Calculated properties

When tetragonal V5Cr4 (No. 139) is calculated with r2SCAN, the plasma frequency ω_p is 4.86 eV, the square root of the mean-square Fermi velocity is 3.55 ×10⁵ m/s, the ρλ is 8.09 ×10⁻¹⁶ Ω m², the ħω_p,min is 4.16 eV, the ω_p,max is 6.01 eV and the ρλ along the most favorable axis is 5.17 ×10⁻¹⁶ Ω m². When cubic MgAg4Bi (No. 216) is calculated with r2SCAN, the plasma frequency ω_p is 5.56 eV, the square root of the mean-square Fermi velocity is 7.96 ×10⁵ m/s and the ρλ is 13.7 ×10⁻¹⁶ Ω m². We ran r2SCAN on monoclinic Ta4V2Au3C3 (No. 15) and found that its plasma frequency ω_p is 4.21 eV, its square root of the mean-square Fermi velocity is 4.05 ×10⁵ m/s, its ρλ is 12.0 ×10⁻¹⁶ Ω m², its ħω_p,min is 3.25 eV, its ω_p,max is 4.64 eV and its ρλ along the most favorable axis is 10.0 ×10⁻¹⁶ Ω m². When orthorhombic Pd6CuZn2 (No. 69) is calculated with r2SCAN, the plasma frequency ω_p is 6.06 eV, the square root of the mean-square Fermi velocity is 7.25 ×10⁵ m/s, the ρλ is 10.6 ×10⁻¹⁶ Ω m², the ħω_p,min is 5.98 eV, the ω_p,max is 6.12 eV and the ρλ along the most favorable axis is 9.97 ×10⁻¹⁶ Ω m².